First-principles data

At the GGA-PBEsol level, non-polar orthorhombic (Pbcn) HfO2 with La on 3.12% of the cation sites and Nb on 3.12% of the cation sites (stress-free, one quasi-random Hf30LaNbO64 cell) (remark: not checked against measurements) shows a computed band gap (counting any defect levels) of 3.60 eV.
According to HSE06 hybrid DFT, wurtzite-structure AlN with 12.5% cation-site occupancy by silicon and 4.17% charge-compensating metal-site vacancies (zero stress, one Al40Si6N48 special quasirandom structure (SQS)) (remark: this method missed its lab check) has a computed band gap (counting any defect levels) of 4.20 eV.
According to HSE06 on r2SCAN+rVV10 geometries, C-doped monoclinic ZrO2 (P21/c) with 6.25% of cation sites substituted (zero stress, one Zr30C2O64 special quasirandom structure (SQS)) (remark: not checked against measurements) has a computed band gap (counting any defect levels) of 5.38 eV.
At the r2SCAN meta-GGA level, indium-doped zinc blende Ga0.75Sc0.25N, 2.08 at.% on the cation sublattice (zero stress, one Ga35Sc12InN48 special quasirandom structure (SQS)) (remark: the same calculation in HSE06 missed its lab check) shows a computed band gap (counting any defect levels) of 2.73 eV.
According to HSE06 on r2SCAN+rVV10 geometries, non-polar orthorhombic (Pbcn) HfO2 with Fe on 18.8% of the cation sites and compensating vacancies on 4.69% of the O sites (stress-free, one quasi-random Hf26Fe6O61 cell) (remark: not checked against measurements) has a computed band gap (counting any defect levels) of 3.63 eV.
At the HSE06 on r2SCAN+rVV10 geometries level, wurtzite Al0.83Sc0.17N doped with 8.33% Y on the cation sites (0 GPa, one Al36Sc8Y4N48 quasirandom supercell, lowest of the unconstrained ferroelectric switching paths found, 48 formula units) shows a computed band gap (at the transition state) of 4.09 eV.
At the r2SCAN+rVV10 level, Sr/Zr co-substituted wurtzite AlN with cation-site fractions of 25% Sr and 25% Zr (zero stress, one Al24Sr12Zr12N48 special quasirandom structure (SQS)) (remark: the same calculation in HSE06 missed its lab check) shows a computed band gap (counting any defect levels) of 1.62 eV.
According to HSE06 on r2SCAN+rVV10 geometries, Zn/Ta co-substituted wurtzite AlN with cation-site fractions of 4.17% Zn and 2.08% Ta (zero stress, one Al45Zn2TaN48 special quasirandom structure (SQS)) (remark: this method missed its lab check) has a computed band gap (counting any defect levels) of 4.19 eV.